Q: What does HSE06 give for Mn2N (P4_2/mnm, no. 136)?
A: The computed band gap is 0.0 eV.

Q: What does r²SCAN+U give for V3Mo(PO4)6 (P1, no. 1)?
A: The DOS effective mass md* of the conduction band is 6.1 m_e, the 300 K effective density of conduction-band states NC is 3.8e+20 cm⁻³, the gap to the next-higher conduction band in the same spin channel is 0.01 eV, the energy separation to the opposite-spin conduction band minimum is 0.19 eV, the hole effective mass is 11 m_e and the hole DOS mass mdh is 5.7 m_e.

Task: estimate the HSE06 result for TiV3O8 (Cc, no. 9).
Answer: computed band gap 1.9 eV

Task: estimate the r2SCAN result for ScRuPtZn (Pmmm, no. 47).
Answer: reflectivity at 450 nm 52 %, reflectivity at 550 nm 55 %, reflectivity at 633 nm 51 % and reflectivity at 650 nm 50 %